{"compound": "Hf2Ti3CN4", "space_group": "R3m", "system": "neutral antisite N on the C sublattice, supercell size: 40 atoms, reference: pure elements", "method": "PET-OMat-S (machine-learned potential)", "defect formation energy [eV]": -1.73}
{"compound": "TiTaSi4", "space_group": "F222", "system": "neutral Ti vacancy, 36-atom cell, from the pure elements", "method": "SevenNet-l3i5 (machine-learned potential)", "defect formation energy [eV]": 3.27}
{"compound": "β-NaS", "system": "neutral Na vacancy defect (site 2 of 2), 32-atom cell, S-rich growth conditions", "method": "GGA-PBEsol", "defect formation energy [eV]": 0.61}
{"compound": "InGaP2", "space_group": "R-3m", "system": "neutral antisite Ga on the P sublattice, supercell size: 28 atoms, reference: pure elements", "method": "MACE-MPA-0 (machine-learned potential)", "defect formation energy [eV]": 0.03}
{"compound": "Pb4SSe3", "space_group": "Pmmm", "system": "neutral antisite Se on the Pb sublattice (site 3 of 3), supercell size: 32 atoms, reference: pure elements", "method": "PET-OMat-S (machine-learned potential)", "defect formation energy [eV]": 2.48}
{"compound": "Ba2ZrTiO6", "space_group": "Pmm2", "system": "neutral antisite Zr on the Ti sublattice, supercell size: 40 atoms, reference: pure elements", "method": "r²SCAN", "defect formation energy [eV]": -0.88}
{"compound": "Sb2Te3", "space_group": "R-3m", "system": "neutral Te vacancy defect (3-fold site), 35-atom supercell at -1% equibiaxial strain parallel to (0001), Sb-rich growth conditions", "method": "PBE+D3(BJ)", "remark": "doubtful", "defect formation energy [eV]": 1.20}
{"compound": "NiAl5", "space_group": "P2/m", "system": "neutral antisite Ni on the Al sublattice (next to 8 Al and 4 Ni), 36-atom cell, Al-rich growth conditions", "method": "GGA-PBEsol", "defect formation energy [eV]": -0.17}
{"compound": "Pb3GeSi3C5", "space_group": "P3m1", "system": "neutral Si vacancy defect (site 3 of 3), supercell size: 36 atoms, reference: pure elements", "method": "GGA-PBE", "defect formation energy [eV]": 0.55}
{"compound": "MgZnSi2N4", "space_group": "Pc", "system": "neutral N vacancy defect (site 4 of 4), supercell size: 32 atoms, reference: pure elements", "method": "PBEsol+D3", "remark": "doubtful: it includes the strain energy of another functional's geometry", "defect formation energy [eV]": 5.40}
{"compound": "VW4Ge3Si7", "space_group": "Cm", "system": "neutral Si vacancy defect (site 4 of 7), supercell size: 30 atoms, reference: pure elements", "method": "GGA-PBEsol", "defect formation energy [eV]": 2.96}
{"compound": "LaYTa2O8", "space_group": "C2", "system": "neutral O vacancy (site 4 of 4), 24-atom cell, from the pure elements", "method": "LDA", "defect formation energy [eV]": 6.96}
{"compound": "HfZr2CN2", "space_group": "P3m1", "system": "neutral antisite Hf on the Zr sublattice (next to 6 N), supercell size: 24 atoms, reference: pure elements", "method": "r²SCAN", "defect formation energy [eV]": -0.08}
{"compound": "WMoB4", "space_group": "R3m", "system": "neutral W-on-Mo antisite, 24-atom cell, from the pure elements", "method": "LDA", "defect formation energy [eV]": 0.27}
{"compound": "CaPbTe2", "space_group": "P4/mmm", "system": "neutral H interstitial, 32-atom cell, from the pure elements", "method": "MACE-MPA-0 (machine-learned potential)", "defect formation energy [eV]": 1.16}
{"compound": "CdTiO3", "space_group": "Imma", "system": "neutral Ti vacancy defect, supercell size: 40 atoms, reference: pure elements", "method": "MACE-MPA-0 (machine-learned potential)", "defect formation energy [eV]": 14.22}
{"compound": "GaAl4P5", "space_group": "Imm2", "system": "neutral P vacancy defect (next to 3 Al and 1 Ga), supercell size: 30 atoms, reference: pure elements", "method": "WC", "remark": "doubtful: it includes the strain energy of another functional's geometry", "defect formation energy [eV]": 3.94}
{"compound": "WMoO6", "space_group": "P4mm", "system": "neutral antisite Mo on the W sublattice, supercell size: 32 atoms, reference: pure elements", "method": "rSCAN", "remark": "doubtful: it includes the strain energy of another functional's geometry", "defect formation energy [eV]": 0.70}
{"compound": "alpha-cristobalite SiO2", "system": "neutral O vacancy defect, 24-atom cell, O-rich growth conditions", "method": "LDA", "defect formation energy [eV]": 5.43}
{"compound": "KSnP", "space_group": "P63mc", "system": "neutral Sn vacancy, 24-atom cell, from the pure elements", "method": "rSCAN", "remark": "doubtful: it includes the strain energy of another functional's geometry", "defect formation energy [eV]": 2.80}
{"compound": "Pb3Sn3S3Te2Se", "space_group": "Cm", "system": "neutral antisite S on the Pb sublattice (site 2 of 2), supercell size: 36 atoms, reference: pure elements", "method": "GGA-PBEsol", "defect formation energy [eV]": 1.73}
{"compound": "covellite CuS", "space_group": "P63/mmc", "system": "neutral S vacancy (5-fold site), 36-atom cell, Cu-rich", "method": "PET-MAD-S 1.6 (machine-learned potential)", "defect formation energy [eV]": 2.23}
{"compound": "Ga2InN3", "space_group": "P-3m1", "system": "neutral O interstitial, 24-atom cell, from the pure elements", "method": "LAK", "remark": "doubtful: it includes the strain energy of another functional's geometry", "defect formation energy [eV]": 1.66}
{"compound": "Ti2CSn MAX phase", "space_group": "P63/mmc", "system": "neutral interstitial C, (0001) biaxial strain ε = +1.6% (indexed on the ordered crystal's axes), 32 atoms per cell, elemental reference states", "method": "r²SCAN", "remark": "doubtful: it includes the strain energy of another functional's geometry", "defect formation energy [eV]": 2.72}
{"compound": "Al4N3P", "space_group": "Pm", "system": "neutral Al vacancy (site 1 of 4), under +1.5% of biaxial strain in the (001) plane (on the ordered crystal's own axes), 32-atom cell, from the pure elements", "method": "GGA-PBE", "defect formation energy [eV]": 2.96}
{"compound": "KBi2", "space_group": "Fd-3m", "system": "neutral K vacancy defect, 24-atom cell, Bi-rich growth conditions", "method": "SCAN", "remark": "doubtful: it includes the strain energy of another functional's geometry", "defect formation energy [eV]": 0.72}
{"compound": "Bi2O2S", "space_group": "Fmmm", "system": "neutral Bi vacancy defect, supercell size: 25 atoms, reference: pure elements", "method": "GGA-PBEsol", "defect formation energy [eV]": 4.94}
{"compound": "Na2CaOF2", "space_group": "P4/mmm", "system": "neutral Ca vacancy defect, supercell size: 24 atoms, reference: pure elements", "method": "optB88-vdW", "defect formation energy [eV]": 9.31}
{"compound": "Sc2InGaO6", "space_group": "P-3m1", "system": "neutral antisite Ga on the Sc sublattice, supercell size: 30 atoms, reference: pure elements", "method": "MACE-MPA-0 (machine-learned potential)", "defect formation energy [eV]": 3.84}
{"compound": "Na2AuSn", "space_group": "F-43m", "system": "neutral interstitial O, supercell size: 32 atoms, reference: pure elements", "method": "WC", "remark": "doubtful: it includes the strain energy of another functional's geometry", "defect formation energy [eV]": -1.59}
{"compound": "Sn5SiGe6", "space_group": "P31m", "system": "neutral Sn vacancy defect (site 2 of 2), supercell size: 36 atoms, reference: pure elements", "method": "PBE+rVV10L", "remark": "doubtful: it includes the strain energy of another functional's geometry", "defect formation energy [eV]": 1.32}
{"compound": "TaW2MoSe8", "space_group": "Pmm2", "system": "neutral Se vacancy (site 3 of 4), 24-atom cell, from the pure elements", "method": "rev-vdW-DF2", "defect formation energy [eV]": 2.63}